{"formula": "near-interface regular Zn–O bond, a-HfO2 on a-InGaZn4O7", "case": "0.2 Å into the amorphous HfO2 from interface 1, total charge 0, reaction: Zn-O + H2 → Zn-H + H-O", "xc": "hybrid DFT (HSE06)", "remark": "one path at one site in one model; an end point may not be fully relaxed; not checked against measurements", "relative energy of the transition state (zero: separated neutral site and H2 gas molecule) [eV]": 2.23, "FS energy referenced to the separated reactants, neutral site and gas-phase H2 [eV]": 1.18}